Computed values

| Formula | Space group | System | Theory | Remark | Effective mass of electrons [m0] |
|---|---|---|---|---|---|
| GeZrO4 | R-3m | - | r2SCAN | - | 0.49 |
| TiHfPb2O6 | P4mm | +1.5% biaxial strain in the (100) plane | PBEsol+U | - | 0.33 |
| NbTaLi2Se6 | R3 | - | PBE | - | 0.34 |
| HfSi5C6 | P3m1 | - | PBE | - | 1.31 |
| Zr2BiNaO6 | P4/mmm | on the lattice of NaBiTi2O6 | WC | - | 0.40 |
| SnSiO4 | Imm2 | at 7.5 GPa | r2SCAN | - | 0.56 |
| Al2HgTe4 | I-4 | - | PBEsol | doubtful | 0.28 |
| Ga4ZnMgO8 | F-43m | - | PBE | - | 0.26 |
| defect chalcopyrite zinc selenogallate | - | +0.75% shear strain between [110] and [001] | optB88-vdW | - | 0.12 |
| MgGeO3 (magnesium metagermanate) | P4mm | at 1.5 GPa | PBE+D3(BJ) | - | 0.24 |
| ZnNaHCl2 | Pmmm | - | LDA (VWN) | doubtful | 0.77 |
| AlInPAs | R3m | - | LDA | - | 0.07 |
| AuLiCl2 | R-3m | - | PBE | - | 0.36 |
| BaSrHfSnO6 | Pmmm | - | PBE | - | 0.34 |
| Pb8S2Se3Te3 | Pmm2 | +2% uniaxial strain along [001] | r2SCAN+rVV10 | doubtful | 1.26 |
| InScSi2O7 | C2 | -1% biaxial strain in the (010) plane | PBEsol | - | 0.53 |
| Hg3Mg3BeS7 | R3m | - | LDA | - | 0.13 |
| Ba2AlTaO6 | P4/mmm | - | r2SCAN | doubtful | 0.44 |
| GeBiInTe4 | - | sheet, +1% biaxial strain in its plane | LDA | - | 0.24 |
| AlLaMgO4 | I4mm | - | PBE | - | 0.35 |
| CuYOSe | R3m | - | PBEsol | - | 0.27 |
| ZnBeS2 | P3m1 | - | PBE | doubtful | 0.25 |
| B2NP | P3m1 | - | r2SCAN | - | 0.41 |
| SnCdS2 | R3m | +1.5% uniaxial strain along [1-100] | PBE+D3(BJ) | - | 0.63 |